| Formula | Symmetry | Case | Functional | Remark | Lowest principal value of the force dipole tensor at defect charge q = +3, Fermi level at the top of the valence band (positive when it dilates the crystal) [eV] | Middle principal elastic dipole moment at charge +3, Fermi level at VBM (sign convention: positive expands the crystal) [eV] | Largest eigenvalue of the defect force-dipole tensor at charge +3, with the Fermi level at the valence band edge (positive when the defect expands the lattice) [eV] |
|---|---|---|---|---|---|---|---|
| θ-Al₂O₃ | C2/m | chlorine-for-oxygen substitution next to a missing oxygen atom, in the lowest-lying minimum on its diffusion path | HSE06 hybrid DFT | not checked against measurements | 6.1 | 12.6 | 29.8 |